Calculated properties

HfMoCN (P3m1) by MACE-MPA-0 (machine-learned potential) -> energy of formation -0.58 eV/atom
Ge5SiAsP5 (Cm) by PBEsol+D3(BJ) (remark: doubtful: it includes the strain energy of another functional's geometry) -> energy of formation -0.02 eV/atom
PdAsBr (P212121) by DFT-PBE -> energy of formation -0.18 eV/atom
ordered HfSi0.5Ge0.5O4 (P-1) by DFT-r2SCAN (remark: doubtful: it includes the strain energy of another functional's geometry) -> energy of formation -3.03 eV/atom